DFT results

According to PET-OMat-S+D3(BJ) (machine-learned potential), ordered AlAs$_{0.25}$Sb$_{0.75}$ [No. 160] (biaxial ε$_{∥}$ = +1%, (0001) plane) has a strain-induced change in total energy of 2.102 meV/atom and a direction-averaged in-plane stress σ$_{ip}$ (positive for tension) of 1.188 GPa.
At the RPBE level, AlTi [No. 129] (+3% strain applied along the [110] axis) (remark: doubtful) shows a strain-induced change in total energy of 3.568 meV/atom.
At the PET-OMat-S (machine-learned potential) level, Ni$_{4}$PtFe [No. 156] (biaxial ε$_{∥}$ = +1%, (0001) plane) shows a strain-induced change in total energy of 2.813 meV/atom and a direction-averaged in-plane stress σ$_{ip}$ (positive for tension) of 3.669 GPa.
At the rigid-ion Morse (force field) level, α-Mg$_{2}$SiO$_{4}$ (-0.8% strain applied along the [100] axis) shows a strain-induced change in total energy of 0.305 meV/atom and a uniaxial stress (+ tensile, − compressive) of -1.178 GPa.
At the PET-OMat-S (machine-learned potential) level, HfZr2Ni3 [Amm2] (+2.4% uniaxial strain along [100]) shows a strain-induced change in total energy of 3.050 meV/atom and a uniaxial stress (+ tensile, − compressive) of 2.500 GPa.
At the PET-OMat-S (machine-learned potential) level, BiGaCu$_{6}$ [No. 187] (biaxial ε$_{∥}$ = +0.5%, (0001) plane) shows a strain-induced change in total energy of 0.202 meV/atom and a direction-averaged in-plane stress σ$_{ip}$ (positive for tension) of 0.459 GPa.
According to DFT (PBEsol), GaIn$_{2}$Cu$_{3}$Se$_{6}$ [No. 115] (biaxial ε$_{∥}$ = +1%, (001) plane) has a strain-induced change in total energy of 0.946 meV/atom and a direction-averaged in-plane stress σ$_{ip}$ (positive for tension) of 0.660 GPa.
At the r2SCAN meta-GGA level, cubic TiSrO$_{3}$ [No. 221] (biaxial ε$_{∥}$ = -1.5%, (111) plane) shows a strain-induced change in total energy of 6.789 meV/atom and a direction-averaged in-plane stress σ$_{ip}$ (positive for tension) of -6.194 GPa.
At the MACE-MPA-0 (machine-learned potential) level, ordered Sn$_{0.25}$Si$_{0.75}$O$_{2}$ [No. 10] (biaxial ε$_{∥}$ = +0.8%, (001) plane) shows a strain-induced change in total energy of 1.589 meV/atom and a direction-averaged in-plane stress σ$_{ip}$ (positive for tension) of 3.471 GPa.
At the PET-MAD-S 1.6 (machine-learned potential) level, Cd$_{3}$Se$_{2}$Te [No. 156] (shear strain of +2.4% between the [1$\bar{1}$00] and [11$\bar{2}$0] directions) shows a strain-induced change in total energy of 0.844 meV/atom and a shear stress σ$_{s}$ of 0.386 GPa.
At the PET-OMat-S (machine-learned potential) level, Ti$_{2}$WHfO$_{8}$ [No. 47] (+2.4% biaxial strain parallel to (001), zero out-of-plane strain) shows a strain-induced change in total energy of 22.84 meV/atom and a direction-averaged in-plane stress σ$_{ip}$ (positive for tension) of 12.35 GPa.
At the MACE-MPA-0 (machine-learned potential) level, Cr$_{2}$Ti$_{3}$N$_{5}$ [No. 12] (biaxial ε$_{∥}$ = +1.6%, (010) plane) shows a strain-induced change in total energy of 6.644 meV/atom and a direction-averaged in-plane stress σ$_{ip}$ (positive for tension) of 7.010 GPa.
According to r2SCAN meta-GGA, transjordanite (Ni$_{2}$P) (-3.6% strain applied along the [0001] axis) (remark: doubtful) has a strain-induced change in total energy of 6.147 meV/atom.
At the PBE+D3(BJ) level, AuAg$_{3}$I$_{4}$ [No. 156] (-1.5% biaxial strain parallel to (0001), zero out-of-plane strain) shows a strain-induced change in total energy of 2.909 meV/atom and a direction-averaged in-plane stress σ$_{ip}$ (positive for tension) of -1.030 GPa.
At the MACE-MPA-0 (machine-learned potential) level, rutile (TiO$_{2}$) (+2.25% biaxial strain parallel to (001), zero out-of-plane strain) shows a strain-induced change in total energy of 12.87 meV/atom and a direction-averaged in-plane stress σ$_{ip}$ (positive for tension) of 8.003 GPa.
At the DFT (PBEsol) level, Cs2RbI3 [I4/mmm] (+3% uniaxial strain along [001]) shows a strain-induced change in total energy of 3.164 meV/atom and a uniaxial stress (+ tensile, − compressive) of 0.593 GPa.
At the rev-vdW-DF2 level, GeBiSb$_{3}$Te$_{7}$ [No. 156] (biaxial ε$_{∥}$ = -2.4%, (0001) plane) shows a strain-induced change in total energy of 8.156 meV/atom and a direction-averaged in-plane stress σ$_{ip}$ (positive for tension) of -1.751 GPa.
According to EAM (force field), Al2Cu [P-3m1] (+1% biaxial strain in the (0001) plane) has a strain-induced change in total energy of 2.149 meV/atom and a direction-averaged in-plane stress σ$_{ip}$ (positive for tension) of 2.408 GPa.
According to r2SCAN meta-GGA, AgPtTa$_{3}$W$_{3}$ [No. 47] (-2.25% biaxial strain parallel to (001), zero out-of-plane strain) (remark: doubtful) has a strain-induced change in total energy of 31.17 meV/atom.
At the DFT (PBEsol) level, InGaAsP [Cm] (-2% biaxial strain in the (010) plane) shows a strain-induced change in total energy of 8.620 meV/atom and a direction-averaged in-plane stress σ$_{ip}$ (positive for tension) of -2.839 GPa.
According to DFT (PBE), AlIn$_{2}$Sc$_{4}$N$_{7}$ [No. 160] (+1.5% strain applied along the [0001] axis) has a strain-induced change in total energy of 2.799 meV/atom and a uniaxial stress (+ tensile, − compressive) of 5.397 GPa.
According to MACE-MPA-0 (machine-learned potential), MnTe [P63/mmc] (+3.6% biaxial strain in the (0001) plane) has a strain-induced change in total energy of 13.15 meV/atom and a direction-averaged in-plane stress σ$_{ip}$ (positive for tension) of 2.389 GPa.
According to EAM (force field), Au2Pb [Fd-3m] (+3.6% biaxial strain in the (110) plane) has a strain-induced change in total energy of 18.04 meV/atom and a direction-averaged in-plane stress σ$_{ip}$ (positive for tension) of 3.661 GPa.
At the MACE-MPA-0+D3(BJ) (machine-learned potential) level, Ga3Sc2AlPN5 [P3] (+1.5% biaxial strain in the (11-20) plane) shows a strain-induced change in total energy of 3.474 meV/atom and a direction-averaged in-plane stress σ$_{ip}$ (positive for tension) of 2.816 GPa.
According to CHGNet 0.3.0 (machine-learned potential), TiGeSi [F222] (-3% uniaxial strain along [100]) has a strain-induced change in total energy of 4.178 meV/atom and a uniaxial stress (+ tensile, − compressive) of -3.077 GPa.
At the MACE-MPA-0 (machine-learned potential) level, B2 RuSc (-3.6% strain applied along the [001] axis) shows a strain-induced change in total energy of 15.74 meV/atom and a uniaxial stress (+ tensile, − compressive) of -8.433 GPa.
According to EAM (force field), η2-CuAl (uniaxial ε_[001] = +4.5%, ε$_{⊥}$ = 0) has a strain-induced change in total energy of 17.54 meV/atom and a uniaxial stress (+ tensile, − compressive) of 9.107 GPa.
According to DFT (PBEsol), HfO2 [Pca21] (+0.75% biaxial strain in the (001) plane) has a strain-induced change in total energy of 1.738 meV/atom and a direction-averaged in-plane stress σ$_{ip}$ (positive for tension) of 3.550 GPa.
According to DFT (PBEsol), Sc5In2N7 [Immm] (-0.8% uniaxial strain along [100]) has a strain-induced change in total energy of 0.906 meV/atom and a uniaxial stress (+ tensile, − compressive) of -2.957 GPa.
At the PET-OMat-S (machine-learned potential) level, MnBaPAs [No. 139] (biaxial ε$_{∥}$ = -1.6%, (110) plane) shows a strain-induced change in total energy of 4.823 meV/atom and a direction-averaged in-plane stress σ$_{ip}$ (positive for tension) of -2.274 GPa.
At the DFT (PBEsol) level, GaIn$_{3}$P$_{2}$As$_{2}$ [No. 8] (uniaxial ε_[010] = +1%, ε$_{⊥}$ = 0) shows a strain-induced change in total energy of 0.837 meV/atom and a uniaxial stress (+ tensile, − compressive) of 1.105 GPa.
According to DFT (PBEsol), Hf$_{2}$ZnMgO$_{6}$ [No. 146] (+1% biaxial strain parallel to (11$\bar{2}$0), zero out-of-plane strain) has a strain-induced change in total energy of 2.473 meV/atom and a direction-averaged in-plane stress σ$_{ip}$ (positive for tension) of 3.830 GPa.